DFT results

Co₂NiSi₆ (Immm, #71), +1% uniaxial strain along [001] | GGA-PBEsol | atomic volume: 12.6 A^3/atom
SrSnS₃ (Pnma, #62), +4.5% uniaxial strain along [100] | r2SCAN+rVV10 | theoretical minimum direct energy gap: 1.342 eV
ZrN (P63/mmc), -1% uniaxial strain along [1-100] | GGA-PBE | lattice parameter a: 3.172 Å | unit cell dimension c: 5.504 Å | ρ: 7.240 g/cc | mean nearest-neighbour distance: 2.284 Å | smallest first-neighbour distance of zirconium: 2.284 Å | largest Zr–ligand distance in the first coordination shell: 2.301 Å [measured: unstrained ZrN (Fm-3m): density = 7.32 g/cm³ (theoretical density)]
NbMo₂ReS₈ (Imm2, #44), -0.75% biaxial strain in the (010) plane | PBE+D3(BJ) | atomic volume: 17.2 A^3/atom
SnZnO2 (P4mm) | SevenNet-l3i5+D3(BJ) (machine-learned potential) | c11: 98.25 GPa | c12: 75.38 GPa | c13: 7.90 GPa | c33: 15.98 GPa | c44: -4.05 GPa
L10 FePt (P4/mmm) | GGA-PBE | minimum optical phonon frequency ω_min at the Γ point (imaginary modes negative): 156.2 cm-1
Ir₂NiSi₆ (I4/mmm, #139) | GGA-PBEsol | c33: 234.7 GPa | c44: 63.41 GPa
CoCdZn₂O₄ (Pm, #6) | GGA-PBE | ρ: 5.694 g/cc | mean nearest-neighbour distance: 2.010 Å | lattice parameter a: 5.444 Å | unit-cell edge length b: 3.345 Å | unit cell dimension c: 5.863 Å | conventional-cell β: 90.67 deg
SnSiO₄ (Cmmm, #65), -0.5% biaxial strain in the (010) plane | SevenNet-l3i5 (machine-learned potential) | minimum optical phonon frequency ω_min at the Γ point (imaginary modes negative): 136.1 cm-1
SnGeN₂ (I4̄2d, #122), at 6 GPa | GGA-PBE | volumetric strain: -5.734 %
Na₂LiS₃ (Amm2, #38), +2% biaxial strain in the (001) plane | GGA-PBE | direction-averaged hole mass mh (harmonic mean): 0.900 m_e
NaLaTi₂O₆ (Pmm2, #25), at 10 GPa | GGA-PBE (remark: doubtful) | direction-averaged hole mass mh (harmonic mean): 1.153 m_e
Fe2CoNi5 (Pmmm) | MEAM (force field) (remark: without LO-TO splitting) | maximum zone-center phonon frequency (no LO-TO splitting): 305 cm-1
SrCaRu₂O₆ (I4̄2m, #121), +3% biaxial strain in the (100) plane | GGA-PBE | N(E) within ~0.2 eV of EF: 0.403 states/eV per atom | spin polarization around the Fermi energy: -55.93 % | largest on-site spin moment: 1.403 μ_B | E(ε) − E(0): 16.60 meV per atom | average of the two in-plane principal stresses (tension taken as positive): 7.376 GPa
marcasite FeS₂ | r²SCAN | electron band mass: 1.55 m_e
Sr₂HfPbO₆ (Pmm2, #25) | GGA-PBEsol | electron band mass: 0.26 m_e
Fe₃Al (Fm3̄m, #225), on the lattice of Fe3Ga | GGA-PBE | theoretical electronic band gap: 0.00 eV [measured: unstrained Fe3Al (Fm-3m): band gap = 0 eV (metallic, no gap)]
AuGaCl4 (C2/m) | PBE+D3(BJ) | enthalpy of formation: -0.73 eV per atom
Ba₃SrTaNbS₉ (P3m1, #156) | GGA-PBEsol | ρ: 4.420 g/cc | mean nearest-neighbour distance: 2.580 Å | lattice parameter a: 6.882 Å | unit cell dimension c: 9.727 Å | mean first-shell distance at the S site: 2.445 Å
Pb₂SnTiO₆ (P2₁/c, #14), -1.5% biaxial strain in the (001) plane | GGA-PBEsol | atomic volume: 12.5 A^3/atom
2H-SiC, +0.75% biaxial strain in the (0001) plane | GGA-PBEsol | minimum optical phonon frequency ω_min at the Γ point (imaginary modes negative): 252.6 cm-1
delta-TiH2 (Fm-3m) | GGA-PBE | lattice parameter a: 4.422 Å | ρ: 3.831 g/cc | mean nearest-neighbour distance: 1.915 Å [measured: a = 4.448 Å (CaF2 type), density = 3.75 g/cm³ (fcc)]
CrHf₄NbN₆ (P3̄m1, #164) | optB86b-vdW | N(E) within ~0.4 eV of EF: 0.327 states/eV per atom | spin polarization around the Fermi energy: -9.65 % | largest on-site spin moment: 1.913 μ_B
AlSbO₄ (P2₁, #4), at 1.5 GPa | GGA-PBE | atomic volume: 17.9 A^3/atom
LiTl₂FeF₆ (Fm3̄m, #225) | PBE+U | theoretical band gap on the k-point mesh, which may exceed the true gap (0 if below 0.1 eV): 2.80 eV
LaYO₃ (P3m1, #156), at 20 GPa | GGA-PBEsol (remark: without LO-TO splitting) | maximum zone-center phonon frequency (no LO-TO splitting): 546 cm-1
MoPb₂ (P6₂22, #180) | MACE-MPA-0 (machine-learned potential) | enthalpy of formation: 0.75 eV per atom
AgCuSe (Cmcm), +1.8% shear strain between [001] and [100] | GGA-PBEsol | E(ε) − E(0): 0.248 meV per atom | shearing stress: 0.253 GPa
Cu₂CdSnTe₄ (I4̄2m, #121), +2.4% biaxial strain in the (001) plane | DFT-LDA | theoretical electronic band gap: 0.00 eV
wurtzite ZnTe | PET-MAD-S 1.6 (machine-learned potential) | c44: 20.00 GPa | Poisson's ratio (Voigt–Reuss–Hill average): 0.281 | polycrystalline longitudinal elastic wave velocity vl: 3.750 km/s | S-wave velocity of the polycrystalline material: 2.069 km/s | Debye temperature from elastic constants: 224.7 K [measured: ZnTe (F-43m): Poisson's ratio = 0.3, longitudinal speed of sound = 3.8 km/s (298 K); ZnTe (zincblende, F-43m): Debye temperature = 223 K (from elastic constants, low-temperature limit)]
CoAgCu₃ (I4mm, #107) | PET-OMat-S (machine-learned potential) | minimum optical phonon frequency ω_min at the Γ point (imaginary modes negative): 81.83 cm-1
PbZn4S5 (I-4m2) | r²SCAN | direction-averaged hole mass mh (harmonic mean): 0.451 m_e